First-principles data

(110) RuCrP₂ surface (Pmc2₁), film 8.1 angstroms in thickness by r2SCAN meta-GGA => mean density of states in a window of roughly ±0.2 eV centred on EF 0.459 states/eV per atom, spin polarization near the Fermi level 15.47 %, maximum local spin moment 2.868 Bohr magnetons
(101) Sc₃Pt₂In surface (P4/mmm), film 12.6 angstroms in thickness by r2SCAN meta-GGA => mean density of states in a window of roughly ±0.2 eV centred on EF 0.543 states/eV per atom
Rb2TiF5 (Immm), (010) surface, 9.5 Å film by r²SCAN+D3(BJ)-ATM => mean density of states in a window of roughly ±0.2 eV centred on EF 0.163 states/eV per atom, spin polarization near the Fermi level 99.95 %, maximum local spin moment 0.964 Bohr magnetons
W2RuNi2Si4 (P3m1), (11-20) surface, 7.8 Å film by r2SCAN meta-GGA => mean density of states in a window of roughly ±0.2 eV centred on EF 0.428 states/eV per atom
YPo (Fm-3m), (10-10) surface, 3.8 Å film by r2SCAN meta-GGA => mean density of states in a window of roughly ±0.2 eV centred on EF 0.790 states/eV per atom
(001) WPt₁₂ surface (Im3̄), film 3.7 angstroms in thickness by HSE06 hybrid DFT => mean density of states in a window of roughly ±0.2 eV centred on EF 0.901 states/eV per atom
(001) Zr₂RhNi₆ surface (C2/m), film 6.0 angstroms in thickness by BEEF-vdW => mean density of states in a window of roughly ±0.2 eV centred on EF 1.604 states/eV per atom
NiBi (nickel bismuthide) (Cmcm), (100) surface plane, film 3.7 angstroms in thickness by r2SCAN meta-GGA (remark: doubtful) => mean density of states in a window of roughly ±0.2 eV centred on EF 0.670 states/eV per atom
(112̄0) LaRhCuZn surface (R3m), film 4.3 angstroms in thickness by r²SCAN+SOC (remark: doubtful) => mean density of states in a window of roughly ±0.2 eV centred on EF 0.571 states/eV per atom
Ru₂Rh₂Co₃ (R3m) by DFT (PBEsol) => mean density of states in a window of roughly ±0.2 eV centred on EF 1.206 states/eV per atom, spin polarization near the Fermi level -24.23 %, maximum local spin moment 1.815 Bohr magnetons
Mg₄Rh₅Ge (P4/mmm) by vdW-DF3-opt2 => mean density of states in a window of roughly ±0.2 eV centred on EF 0.460 states/eV per atom
Sc₃SiSe, (100)-oriented film, ≈15-Å-thick layer, indices in the ordered crystal's lattice basis by HSE06 hybrid DFT => mean density of states in a window of roughly ±0.2 eV centred on EF 0.513 states/eV per atom
YZrZn₂, (110)-oriented film, thickness t ≈ 7 Å (ordered-cell indices), La substitution at the outermost Y sites by HSEsol => mean density of states in a window of roughly ±0.2 eV centred on EF 0.723 states/eV per atom
(110) WAgCu surface (I4mm), film 13.5 angstroms in thickness by SCAN+rVV10 => mean density of states in a window of roughly ±0.2 eV centred on EF 0.616 states/eV per atom
(110) MoRu₂Si surface (P4/mmm), film 8.1 angstroms in thickness by HSE06 hybrid DFT => mean density of states in a window of roughly ±0.2 eV centred on EF 0.419 states/eV per atom
NiSe (nickel selenide) (P4₂/mnm) by N12-SX => mean density of states in a window of roughly ±0.2 eV centred on EF 0.446 states/eV per atom
YSc5P6 (C2/m), (010) surface, 16.9 Å film by r2SCAN meta-GGA => mean density of states in a window of roughly ±0.2 eV centred on EF 0.179 states/eV per atom
(110) VRh surface (P4/mmm), film 21.0 angstroms in thickness by HSE06 hybrid DFT => mean density of states in a window of roughly ±0.2 eV centred on EF 0.762 states/eV per atom
Ti3SiO (Cmcm), (110) surface, 11.9 Å film by HSE06 hybrid DFT => mean density of states in a window of roughly ±0.2 eV centred on EF 0.359 states/eV per atom
Pd₄Sn (Fdd2) by DFT (PBEsol) => mean density of states in a window of roughly ±0.2 eV centred on EF 0.543 states/eV per atom
(112̄0) Hf₃ZrCN₂ surface (R3m), film 4.8 angstroms in thickness by r2SCAN meta-GGA => mean density of states in a window of roughly ±0.2 eV centred on EF 0.548 states/eV per atom
CoPt2Ni4, (100) film, about 8 Å thick (on the ordered crystal's own axes), with Pd for the outermost Pt by DFT (PBEsol) => mean density of states in a window of roughly ±0.2 eV centred on EF 1.540 states/eV per atom, spin polarization near the Fermi level -74.60 %, maximum local spin moment 1.938 Bohr magnetons
Ni₂AsSe₂ (P6₃/mmc) by rev-vdW-DF2 => mean density of states in a window of roughly ±0.2 eV centred on EF 0.552 states/eV per atom
(110) Pt₄Ni₅ surface (C2/m), film 10.0 angstroms in thickness by HSE06 hybrid DFT => mean density of states in a window of roughly ±0.2 eV centred on EF 0.307 states/eV per atom, spin polarization near the Fermi level -21.50 %, maximum local spin moment 1.414 Bohr magnetons